DFT results

Formula; Space group; Method; ε∞ (r2SCAN)
K2MgP2S6; P21/c; r2SCAN; 3.77
Ba3V2O8; R-3m; r2SCAN; 3.68
ordered Rb0.25K0.75Cu3Se2; Pm; r2SCAN; 8.28
SrLu2Ga2OS6; P312; r2SCAN; 4.94
Li12Cu10Te11; C2; r2SCAN; 8.98
CsCuWTe4; I-4; r2SCAN; 7.70
AgInSi2O6; C2/c; r2SCAN; 3.28
Er2O2(CN2); P-3m1; r2SCAN; 3.80
NaSbSe2; R-3m; r2SCAN; 10.73
SrLa2TaS6Cl; P21; r2SCAN; 5.65
delafossite CuGaO2; R-3m; r2SCAN; 5.47
Sr3LaAlNb4SiO14; P21; r2SCAN; 5.81